Computed values

1. CoNiGe4 [R-3m, #166], at 5 GPa: HSE06 volume per atom 14.2 Å³ per atom
2. LaTlSe2 [R-3m, #166]: SevenNet-l3i5 (machine-learned potential) volume per atom 32.8 Å³ per atom